Simulation summary

## Na7USe6 [R3]
r²SCAN+rVV10 results
mean Bader basin volume V_Bader of Na: 10.5 Å3
mean Bader basin volume V_Bader of U: 20.0 Å3
mean Bader basin volume V_Bader of Se: 46.0 Å3

## ScRhAuZn [I-4m2]
r2SCAN meta-GGA results
partial DOS of Sc 3d states at EF per eV and Sc atom: 0.54
partial DOS of Rh 4d states at EF per eV and Rh atom: 0.20
partial DOS of Au 5d states at EF per eV and Au atom: 0.035
partial DOS of Zn 3d states at EF per eV and Zn atom: 0.008